Calculated properties

Calculations on the gas-phase reaction Al(dmamp)3 → Al(dmamp)2 + dmamp (dmamp: 1-dimethylamino-2-methyl-2-propoxo) with a collision-limit estimate on r2SCAN-D4//PBE0-D3(BJ) (remark: not checked against measurements) yield an upper-limit estimate of log10(k∞ / s⁻¹) at T = 200 °C of -28.4, an upper-limit estimate of log10(k∞ / s⁻¹) at T = 300 °C of -19.6 and an upper-limit estimate of log10(k∞ / s⁻¹) at T = 400 °C of -13.4.
Calculations on the formation of Al(CH3CH(CH2)CH3)2* and CH3CH(CH2)CH3* from Al(CH3CH(CH2)CH3)3* on the NiAl(110) slab with both Al and Ni in the terminating layer with r2SCAN+rVV10//rev-vdW-DF2 (remark: this method puts whole depositions too far uphill) yield a reaction energy for separately adsorbed reactants and products of -0.39 eV.
With r2SCAN, we obtain for an a-ZrO2 dielectric layer contacted on both sides by Pt(111) (at interface 2) (remark: one small model of the interface) a Pt–O bond density at the electrode/oxide interface of 5.9 per nm², a mean interfacial bond length d(Pt-O), electrode to oxide of 2.09 Å, a Pt–Zr bond density at the electrode/oxide interface of 6.9 per nm² and a mean interfacial bond length d(Pt-Zr), electrode to oxide of 2.94 Å.
With ωB97M-V/SMD//B3LYP-D4, we obtain for the second transition state in the aqueous cleavage of the Si-H bond of Si(AsH2)(SiH3)(OH)-H (a cluster model of silicon with arsenic) by water (3 further explicit waters, in pure water, associative path; at this point: Si-H breaks and H transfer) a Si-H Wiberg bond order (bond to the leaving group) of 0.39, an intrinsic atomic orbital partial charge on the central silicon atom of 1.07 e and a partial charge on the leaving hydrogen from intrinsic atomic orbital analysis of -0.30 e.
With r2SCAN+rVV10, we obtain for the P21/c monoclinic phase of HfO2 with Ba dopants at 3.12% of cation sites and charge-neutralizing O vacancies at 1.56% of sites (σ = 0, single SQS configuration, Hf31BaO63) an average dynamical charge of Ba, Born (transverse) of 2.89 e, an average dynamical charge of Hf, Born (transverse) of 5.12 e and an average dynamical charge of O, Born (transverse) of -2.57 e.
Calculations on a surface O atom (bonded to 3 Al; 3.0 Å below the adsorbate-free surface's top heavy atom) beside reacted HBr (split into Br (with no bond to the surface) and H (on O)) on a-Al2O3 functionalized with OH at 7.2 groups/nm² (adsorbed at a surface density of 0.90 × 10¹⁴ per cm²) with r2SCAN+rVV10 (remark: one small patch, and a learned potential made the glass; the surface is metastable, as it has a lower form; other products may be lower) yield a shortest O–Al bond of 1.74 Å and a maximum O–Al bond length of 1.87 Å.
Calculations on gaseous AlBr2I (name: dibromoiodoaluminium) with CCSD(T)//ωB97X-D3(BJ) yield an ionization energy without geometry relaxation of 10.14 eV and an adiabatic ionization potential of 9.88 eV.
With transition-state theory on optB88-vdW//r2SCAN+rVV10, we obtain for the reaction Si-H* + RuCpEt(CO)2 → Si-RuEt(CO)2* + CpH (RuCpEt(CO)2 = dicarbonyl(cyclopentadienyl)(ethyl)ruthenium) on Si(100)-(2×1):H with one H per dimer atom (1.18 nm² slab cell, gas phase at 10 Pa) (remark: not checked against measurements) an Arrhenius activation energy of the gaseous product's desorption step, 250 °C of 0.61 eV and a base-10 logarithm of the product desorption rate constant in s⁻¹ at 250 °C of 11.8.